Calculated properties

| Compound | Symmetry | Case | Functional | Result |
|---|---|---|---|---|
| W4CuAgAl6 | C2/m, #12 | - | r2SCAN+rVV10 | DOS near EF (about ±0.4 eV) 0.476 states/eV per atom |
| Ba2Zn2GePb | Amm2, #38 | - | PBEsol | DOS near EF (about ±0.4 eV) 0.411 states/eV per atom; highest phonon frequency at q = 0 for the cell used in the calculation 189.6 1/cm |
| Hf2Mo3VC6 | P3m1, #156 | - | r2SCAN | DOS near EF (about ±0.4 eV) 0.428 states/eV per atom |
| TiMoGeC3 | P3m1, #156 | -1.6% biaxial strain in the (0001) plane | HISS | DOS near EF (about ±0.4 eV) 0.086 states/eV per atom; energy difference ΔE with respect to the unstrained lattice 9.592 meV atom⁻¹; direction-averaged in-plane stress σip (positive for tension) -7.831 GPa |
| V4AlZn5 | P1, #1 | - | PBEsol | DOS near EF (about ±0.4 eV) 0.643 states/eV per atom; Hill-averaged shear modulus GH 52.50 GPa; modulus of elasticity (Hill average) 139.7 GPa; Poisson's ratio (Hill) 0.330; polycrystalline longitudinal sound velocity 5.503 km s⁻¹; transverse sound velocity vt of the polycrystalline aggregate 2.770 km s⁻¹ |
| Fe3AlSi2 | P4/mmm, #123 | - | WC | DOS near EF (about ±0.4 eV) 0.634 states/eV per atom |
| Ba2SrCa7Cd2 | I4mm | - | r2SCAN | DOS near EF (about ±0.4 eV) 1.052 states/eV per atom |
| Ti3Sn | Pm-3m, #221 | - | OFR2 | DOS near EF (about ±0.4 eV) 1.418 states/eV per atom |